hybrid DFT (HSE06) gives a complex of a Ni interstitial defect and Al at a substitutional site (Ni(i)–Al(Si)) in diamond cubic elemental silicon (Fd-3m) an association energy (Al(Si)⁻ + Ni(i)⁰ + h⁺ ⇌ (Al(Si)–Ni(i))⁰, energy cost of separating the pair) of 0.78 eV and an association energy (Al(Si)⁻ + Ni(i)⁰ ⇌ (Al(Si)–Ni(i))⁻, energy cost of separating the pair) of 0.10 eV.
hybrid DFT (HSE06) predicts that a complex of a W dopant on a Hf site and a Lu dopant on a Hf site (W(Hf)–Lu(Hf)) in monoclinic hafnium(IV) oxide (P21/c) has an association energy (Lu(Hf)⁻ + W(Hf)²⁺ ⇌ (Lu(Hf)–W(Hf))⁺, energy cost of separating the pair) of 0.59 eV, an association energy (Lu(Hf)⁻ + W(Hf)⁺ ⇌ (Lu(Hf)–W(Hf))⁰, energy cost of separating the pair) of 0.33 eV, an association energy (Lu(Hf)⁻ + W(Hf)⁰ ⇌ (Lu(Hf)–W(Hf))⁻, energy cost of separating the pair) of 0.09 eV and an association energy (Lu(Hf)⁻ + W(Hf)⁻ ⇌ (Lu(Hf)–W(Hf))²⁻, energy cost of separating the pair) of -0.26 eV.